First-principles data

tetragonal GaPt₂CoFe₄ in P4/mmm / r2SCAN meta-GGA / formation energy -0.21 eV per atom
hexagonal Ga₅Ti₃Ba in P6₃/mmc / r2SCAN meta-GGA / theoretical band gap 0.00 eV
monoclinic Al₅CaP₃ in P2₁/c / r2SCAN meta-GGA / formation energy -0.60 eV per atom
triclinic AgInO₅As in P-1 / HSE06+D3 / theoretical least direct gap 2.27 eV / density 6.11 g/cm³